rhombohedral BaMo₆S₈ (R-3, no. 148)
functional: r²SCAN
Js: 0.074 T
spin polarization ratio at the Fermi level: -6 %

orthorhombic TiCoRhPt (Pmmm, no. 47)
functional: r²SCAN
Js: 0.35 T
spin polarization ratio at the Fermi level: -61 %

RbTl2VCl6 (R-3)
functional: r2SCAN+U+rVV10
Js: 0.080 T

monoclinic K₃Y₂NpTe₆ (C2/m, no. 12)
functional: r2SCAN+rVV10
Js: 0.11 T